Computed values

Q: What does TASK give for AlB2-type NbB2 (space group P6/mmm) (remark: not checked against measurements)?
A: The Fermi surface area summed over both spins is 50.0 Å⁻², the mean Fermi velocity is 9.62 ×10⁵ m/s and the density of states at the Fermi level is 0.318 states/(eV atom).

Q: What does TASK give for BNi2 (space group I4/mcm) (remark: not checked against measurements)?
A: The Fermi surface area summed over both spins is 39.7 Å⁻², the mean Fermi velocity is 4.35 ×10⁵ m/s and the density of states at the Fermi level is 0.533 states/(eV atom).

Task: estimate the HSE06 result for Au5Sr (space group P6/mmm) (remark: not checked against measurements).
Answer: Fermi surface area summed over both spins 23.4 Å⁻², mean Fermi velocity 11.5 ×10⁵ m/s and density of states at the Fermi level 0.289 states/(eV atom)

Task: estimate the HSE06 result for AlCV2 MAX phase (space group P63/mmc) (remark: not checked against measurements; this method has a lower state, which isn't used).
Answer: Fermi surface area summed over both spins 26.6 Å⁻², mean Fermi velocity 4.87 ×10⁵ m/s and density of states at the Fermi level 0.489 states/(eV atom)

Task: estimate the LAK result for 211 MAX phase AlCNb2 (remark: not checked against measurements).
Answer: Fermi surface area summed over both spins 22.7 Å⁻², mean Fermi velocity 6.32 ×10⁵ m/s and density of states at the Fermi level 0.375 states/(eV atom)

Task: estimate the TASK result for Ni2ScSi2 (space group I4/mmm) (remark: not checked against measurements).
Answer: Fermi surface area summed over both spins 33.3 Å⁻², mean Fermi velocity 5.20 ×10⁵ m/s and density of states at the Fermi level 0.628 states/(eV atom)

Q: What does HSE06 give for B2 GaRu (space group Pm-3m) (remark: not checked against measurements; this method has a lower state, which isn't used)?
A: The Fermi surface area summed over both spins is 49.4 Å⁻², the mean Fermi velocity is 8.44 ×10⁵ m/s and the density of states at the Fermi level is 0.800 states/(eV atom).

Task: estimate the HSE06 result for rock-salt TiC (space group Fm-3m) (remark: not checked against measurements).
Answer: Fermi surface area summed over both spins 12.9 Å⁻², mean Fermi velocity 8.83 ×10⁵ m/s and density of states at the Fermi level 0.0945 states/(eV atom)

Q: What does RPBE give for Cu2ScAl (space group Fm-3m) (remark: not checked against measurements)?
A: The Fermi surface area summed over both spins is 24.4 Å⁻², the mean Fermi velocity is 6.25 ×10⁵ m/s and the density of states at the Fermi level is 0.415 states/(eV atom).

Q: What does RPBE give for hexagonal Ni3Sn (remark: not checked against measurements)?
A: The Fermi surface area summed over both spins is 23.0 Å⁻², the mean Fermi velocity is 3.86 ×10⁵ m/s and the density of states at the Fermi level is 0.582 states/(eV atom).

Q: What does LAK give for Cu2GeLi (space group Fm-3m) (remark: not checked against measurements)?
A: The Fermi surface area summed over both spins is 32.5 Å⁻², the mean Fermi velocity is 11.3 ×10⁵ m/s and the density of states at the Fermi level is 0.225 states/(eV atom).

Q: What does PBEsol give for B19 AuCd (space group Pmma) (remark: not checked against measurements)?
A: The Fermi surface area summed over both spins is 33.9 Å⁻², the mean Fermi velocity is 14.3 ×10⁵ m/s and the density of states at the Fermi level is 0.274 states/(eV atom).